## LaSnSe [P4/nmm, No. 129], (1 0 0) surface, slab thickness = 16.7 Å
DFT (LDA) results
remark: doubtful: it includes the strain energy of another functional's geometry
surface energy σ: 1.0 J/m^2